Task: estimate the PW6B95-D3(BJ)//ωB97X-D3(BJ) result for the gas-phase reaction CH3CH2SH + Si(OCH3)(OSiH3)3 → CH3OH + Si(OSiH3)3(SCH2CH3) (second reactant: a molecular model of a methoxy group; surface modeled: silica) (remark: not checked against measurements).
Answer: reaction enthalpy at 298 K 53.4 kJ/mol

Task: estimate the ωB97M-V//PBE0-D3(BJ) result for the gas-phase reaction BEt3 + HF → BEt2F + C2H6.
Answer: reaction enthalpy at 298 K -147.2 kJ/mol, Gibbs energy of reaction at 298 K and 1 bar -154 kJ/mol, Gibbs energy of reaction at 500 K and 1 bar -158 kJ/mol and Gibbs energy of reaction at 700 K and 1 bar -162 kJ/mol

Task: estimate the optB88-vdW//PBE0-D3(BJ) result for the gas-phase reaction Al(C2H5)2Cp → Al(C2H5)(CH2)Cp + CH3 (remark: not checked against measurements).
Answer: reaction enthalpy at 298 K 333.3 kJ/mol

Task: estimate the PBE0-D3(BJ)//ωB97X-D3(BJ) result for the gas-phase ligand exchange Ni(CH2CHCH2)Cp + AlI3 → NiCpI + Al(CH2CHCH2)I2 (remark: not checked against measurements).
Answer: reaction enthalpy at 298 K 26.2 kJ/mol

Q: What does ωB97M-V//PBE0-D3(BJ) give for the gas-phase reaction ZnH(NEtMe) → ZnH(NHMe) + C2H4 (remark: not checked against measurements)?
A: The reaction enthalpy at 298 K is 81.4 kJ/mol, the Gibbs energy of reaction at 298 K and 1 bar is 32 kJ/mol, the Gibbs energy of reaction at 500 K and 1 bar is -1 kJ/mol and the Gibbs energy of reaction at 700 K and 1 bar is -34 kJ/mol.

Task: estimate the CCSD(T)//ωB97X-D3(BJ) result for the gas-phase ligand exchange Pt(CH3)2(CO)2 + Si2H6 → PtH(CH3)(CO)2 + CH3SiH2SiH3 (remark: not checked against measurements).
Answer: reaction enthalpy at 298 K -34.3 kJ/mol

Q: What does ωB97M(2)//PBE0-D3(BJ) give for the gas-phase reaction RuI3 + NH3 → RuI2(NH2) + HI (remark: not checked against measurements)?
A: The reaction enthalpy at 298 K is 76.0 kJ/mol.

Q: What does ωB97M-V//ωB97X-D3(BJ) give for the gas-phase protolysis Al(C2H5)3 + HI → Al(C2H5)2I + C2H6?
A: The reaction enthalpy at 298 K is -171.4 kJ/mol, the Gibbs energy of reaction at 100 °C and 1 bar is -171.8 kJ/mol, the Gibbs energy of reaction at 200 °C and 1 bar is -172.1 kJ/mol, the Gibbs energy of reaction at 300 °C and 1 bar is -172.2 kJ/mol and the Gibbs energy of reaction at 400 °C and 1 bar is -172.2 kJ/mol.

Task: estimate the RPBE//PBE0-D3(BJ) result for the gas-phase reaction Pt(CH3)2(CO)2 → Pt(CO)2 + C2H6 (remark: not checked against measurements).
Answer: reaction enthalpy at 298 K -45.6 kJ/mol

Task: estimate the r2SCAN-D4//PBE0-D3(BJ) result for the gas-phase reaction Al(CH3CH(CH2)CH3)Cl2 → Al(CH3CHCH2)Cl2 + CH3 (remark: not checked against measurements).
Answer: reaction enthalpy at 298 K 290.9 kJ/mol

Task: estimate the PW6B95-D3(BJ)//ωB97X-D3(BJ) result for gas-phase silyl group transfer between MoO2F2 and SiH4 producing MoO2(SiH3)F and HF (remark: not checked against measurements; a species has a lower, rearranged form).
Answer: reaction enthalpy at 298 K 107.5 kJ/mol

Task: estimate the PBE0-D3(BJ)//ωB97X-D3(BJ) result for gas-phase silyl group transfer between Ti(CH3)Cl3 and Si2H6 producing Ti(SiH3)(CH3)Cl2 and SiH3Cl (remark: not checked against measurements).
Answer: reaction enthalpy at 298 K 99.2 kJ/mol

Q: What does r2SCAN-D4//ωB97X-D3(BJ) give for the gas-phase addition pathway from MoOCl3 + H2O to Mo(OH)2Cl3 (remark: not checked against measurements)?
A: The reaction enthalpy at 298 K is -11.7 kJ/mol.

Q: What does ωB97M-V//ωB97X-D3(BJ) give for the gas-phase ligand exchange Ru(EtCp)(dmpd) + Al(CH3)3 → Ru(EtCp)(CH3) + Al(dmpd)(CH3)2 (dmpd: 2,4-dimethylpentadienyl) (remark: not checked against measurements)?
A: The reaction enthalpy at 298 K is 260.0 kJ/mol, the Gibbs energy of reaction at 100 °C and 1 bar is 243.9 kJ/mol, the Gibbs energy of reaction at 200 °C and 1 bar is 239.0 kJ/mol, the Gibbs energy of reaction at 300 °C and 1 bar is 233.8 kJ/mol and the Gibbs energy of reaction at 400 °C and 1 bar is 228.5 kJ/mol.

Task: estimate the PBE0-D3(BJ)//ωB97X-D3(BJ) result for the protolytic ligand substitution of NbCl5(g) with CH3CH(CH3)OH(g) that produces Nb(CH3CH(CH3)O)Cl4(g) and releases HCl(g) (remark: the same calculation in ωB97M-V missed its lab check on transition metals' reaction enthalpies).
Answer: reaction enthalpy at 298 K -38.7 kJ/mol

Task: estimate the CCSD(T)//PBE0-D3(BJ) result for the gas-phase reaction AlBr3 + H2S → AlBr2(SH) + HBr (remark: not checked against measurements).
Answer: reaction enthalpy at 298 K 40.9 kJ/mol

Task: estimate the ωB97M-V//ωB97X-D3(BJ) result for the gas-phase addition Nb((CH3)3CN)(N(CH3)2)3 + HCl → Nb((CH3)3CNH)(N(CH3)2)3Cl (remark: not checked against measurements).
Answer: reaction enthalpy at 298 K -123.3 kJ/mol, Gibbs energy of reaction at 100 °C and 1 bar -67.0 kJ/mol, Gibbs energy of reaction at 200 °C and 1 bar -52.2 kJ/mol, Gibbs energy of reaction at 300 °C and 1 bar -37.5 kJ/mol and Gibbs energy of reaction at 400 °C and 1 bar -22.9 kJ/mol

Task: estimate the PBE0-D3(BJ) result for the gas-phase reaction As(OMe)3 + NH3 → As(NH2)(OMe)2 + MeOH (remark: not checked against measurements).
Answer: reaction enthalpy at 298 K 22.2 kJ/mol and reaction entropy at 298 K and 1 bar 13 J/(mol K)

Q: What does r2SCAN-D4//ωB97X-D3(BJ) give for the gas-phase protolysis SiCl(CH3)3 + HCOOH → Si(CH3)3(OCHO) + HCl?
A: The reaction enthalpy at 298 K is 6.6 kJ/mol.

Q: What does r2SCAN+rVV10//PBE0-D3(BJ) give for the gas-phase reaction RhCp(CO)2 → RhCp(CO) + CO (remark: not checked against measurements; a ground state's spin is unsure)?
A: The reaction enthalpy at 298 K is 254.6 kJ/mol.

Task: estimate the ωB97M(2)//PBE0-D3(BJ) result for the gas-phase reaction Sb(NHtBu)3 → Sb(NH2)(NHtBu)2 + Me2C=CH2 (remark: not checked against measurements).
Answer: reaction enthalpy at 298 K 65.8 kJ/mol

Task: estimate the r2SCAN-D4//PBE0-D3(BJ) result for the gas-phase reaction PtCl2 → PtCl + Cl (remark: not checked against measurements; spin-orbit coupling is treated only roughly; the program warned about an electronic state).
Answer: reaction enthalpy at 298 K 380.1 kJ/mol

Q: What does ωB97M-V//PBE0-D3(BJ) give for the gas-phase reaction Al(N(CH3)2)2Cp → Al(N(CH3)2)Cp + N(CH3)2 (remark: not checked against measurements)?
A: The reaction enthalpy at 298 K is 364.3 kJ/mol.

Q: What does optB88-vdW//PBE0-D3(BJ) give for the gas-phase reaction Co(acac)2 → Co(acac)(CH3) + CH3C(O)CHCO (acac: acetylacetonate) (remark: not checked against measurements)?
A: The reaction enthalpy at 298 K is 279.9 kJ/mol.